According to r2SCAN+rVV10, the reaction OH* + imidazole → N2C3H3* + H2O on OH-terminated amorphous SiO2 (4.1 OH nm⁻²) (1.45 nm² cell) (remark: this method missed its lab check on barriers; one patch of a glass that a learned potential made; the reference surface relaxed to a lower form; the slab has a lower form) has a transition-state energy (relative to the separated reactants) of 0.80 eV.